Computed values

tetragonal La₂RhAu₃Zn₄ [P4̄m2, no. 115] by r2SCAN => g(EF) 0.53 per eV per atom
orthorhombic LaNiIn₃ [Pnma, no. 62] by r2SCAN => mean Bader atomic volume of lanthanum 24.8 Å3, mean Bader atomic volume of nickel 16.6 Å3, mean Bader atomic volume of indium 24.5 Å3
orthorhombic BaZn₂Bi₂ [Pnma, no. 62] by HSE06 => computed energy gap 0.00 eV
orthorhombic ScMg₂Zn [Cmcm, no. 63] by r2SCAN => g(EF) 0.56 per eV per atom
tetragonal TlPdPS₄ [I4/mcm, no. 140] by r2SCAN+rVV10 => E above hull 11 meV per atom, cohesive energy Ec 3.67 eV/atom, mass per unit volume 4.18 g/cm^3, formation enthalpy with spin-orbit coupling -0.407 eV/atom
tetragonal Am₂Bi [I4/mmm, no. 139] by r2SCAN+rVV10 => magnetization M 4.88 Bohr magnetons per atom
rhombohedral Ba₂NH [R3̄m, no. 166] by r2SCAN => computed Eg^dir 1.61 eV
tetragonal NbMo₁₄Cr [P4/mmm, no. 123] by r2SCAN => optical absorption per unit volume of a small spherical particle in water between 400 and 700 nm 9.3 μm²/μm³, optical absorption per unit volume of a small spherical particle in water between 700 and 1350 nm 4.2 μm²/μm³
tetragonal SrLaMgIn [P4mm, no. 99] by r2SCAN => unscreened Drude plasma energy 2.74 eV, smallest principal Drude plasma energy ħω_p 2.42 eV, lowest plasmon energy ħω_pl 9.94 eV, −ε′/ε″ (633 nm) 0.34, solar absorptance at zero transmittance 40 %, luminous transmittance T_lum for a 10 nm thin film 29 %
monoclinic Mg₂MnN₂ [C2/m, no. 12] by r2SCAN => me* 1.50 m0
orthorhombic Li₂AgNbS₄ [Pmn2₁, no. 31] by r2SCAN => mean Bader atomic volume of lithium 3.8 Å3, mean Bader atomic volume of silver 22.3 Å3, mean Bader atomic volume of niobium 14.5 Å3, mean Bader atomic volume of sulfur 33.5 Å3
Rb2DyBiSe4 [P2/m] by r2SCAN+rVV10 => nearest-neighbour Dy–Se distance 2.88 Å, nearest-neighbour Bi–Se distance 2.95 Å, nearest-neighbour Rb–Se distance 3.38 Å
orthorhombic LaRhIn₄ [Cmcm, no. 63] by r2SCAN => formation energy per atom -0.63 eV/atom
La5Ru2Sb [I4/mcm] by r2SCAN => Sb quadrupolar coupling magnitude 12.1 MHz, highest zero-field quadrupole resonance frequency of the Sb nuclei 3.62 MHz
K2PrBr5 [Pnma] by r2SCAN+rVV10 => me* 2.60 m0
rhombohedral Ru₂O₃F₃ [R3̄, no. 148] by r2SCAN => electron density-of-states effective mass 1.2 m0, conduction band effective density of states Nc at room temperature 3.2e+19 per cm³, separation between the lowest conduction band and the next one of the same spin 0.08 eV, effective mass of a hole (m*h) 3.7 m0, hole density-of-states effective mass 4.2 m0, hole effective density of states (Nv) at room temperature 2.2e+20 per cm³